hydroxylated m-HfO₂(-111) with terminal and bridging OH coverages of 2.3 and 2.3 nm⁻², surface Hf atom (bonded to 6 O, and to N of the adsorbate; 1.5 Å below the adsorbate-free surface's top heavy atom) beside the adsorbed product of the step O-H* + O-Zr(NMe2)3* → (O)2Zr(NMe2)2* + HNMe2 (earlier: Zr(NMe2)4 binds at O-H and loses NMe2 as HNMe2), coverage 0.76 per nm² by PBEsol ΔSCF on r2SCAN+rVV10 geometries (remark: its lab check passed, but had no case like this; its calibration, in a metal, may not carry over; the product may have lower forms; less sure for a transition metal in a compound) -> Hf 4f7/2 binding energy (referenced to the vacuum level of the adsorbate-free surface, calibrated to one measured line) 20.90 eV
bare, unpassivated (10-10) GaN, Hf atom (bonded to 4 Cl, and to 2 N of the surface) of intact adsorbed HfCl4, coverage 1.01 per nm² by PBEsol ΔSCF on r2SCAN+rVV10 geometries (remark: its lab check passed, but had no case like this; its calibration, in a metal, may not carry over; less sure, as electrons probably drifted into a level that the hole pulls down; less sure for a transition metal in a compound) -> Hf 4f7/2 binding energy (referenced to the vacuum level of the adsorbate-free surface, calibrated to one measured line) 21.90 eV
α-quartz SiO₂(10-10) (vicinal silanol density 7.6 nm⁻²), Hf atom (bonded to 4 Cl, and to O of the surface) of intact adsorbed HfCl4, coverage 0.76 per nm² by PBEsol ΔSCF on r2SCAN+rVV10 geometries (remark: its lab check passed, but had no case like this; its calibration, in a metal, may not carry over; less sure for a transition metal in a compound) -> Hf 4f7/2 binding energy (referenced to the vacuum level of the adsorbate-free surface, calibrated to one measured line) 22.87 eV
Mo(110)-(2×1) with 0.5 ML of O in threefold hollow sites, Hf atom (in C9H24HfN3; bonded to 3 N, and to 2 O of the surface) of reacted Hf(NEtMe)4 (split into C9H24HfN3 (on Mo and O) and C3H8N (on Mo)), coverage 0.55 per nm² by r2SCAN ΔSCF on r2SCAN+rVV10 geometries (remark: its lab check passed, but had no case like this; its calibration, in a metal, may not carry over; other products may be lower; less sure for a transition metal in a compound) -> Hf 4f7/2 core-level binding energy relative to E_F (calibrated against one experimental peak) 15.61 eV